Computed values

* CaLa2GeO6 [R-3]: HSE06 calculated bandgap energy 6.28 eV